We ran r2SCAN on Cu substituting for Sc at the coincidence interface of Al3Sc(111) with Ti-terminated TiN(111) (one solute atom per 0.87 nm², matched at 1:4 surface cells, rotated by 0°, TiN strained by -3.4% and -3.4%) (remark: not checked against measurements; an idealized interface, with no sites tried inside the TiN; the conductor would break within itself first) and found that its ΔE$_{FS}$ of a substitutional solute, bulk Al$_{3}$Sc site to Al$_{3}$Sc fracture surface (negative if bound) is -0.56 eV.